DFT results

1. K2ZnSe2 (Ibam): PBEsol volume 29 Å^3/atom
2. Mg₄Pd₃Cd (R-3m): PBEsol volume 17 Å^3/atom
3. Ni₃Fe₃Cu₂ (Cmmm): EAM (force field) volume 12 Å^3/atom
4. Sc₂In₂SeS₅ (Cm): HSE06+D3 volume 24 Å^3/atom
5. Ca3Ga2O6 (I4/mmm), -2% uniaxial strain along [100]: SCAN volume 12 Å^3/atom
6. CoPdNi4 (C2/m): r2SCAN volume 11 Å^3/atom
7. BaNb3O8 (P21/m): SevenNet-0 (machine-learned potential) volume 16 Å^3/atom
8. CClSb (I4mm), at 1.5 GPa: rVV10 volume 30 Å^3/atom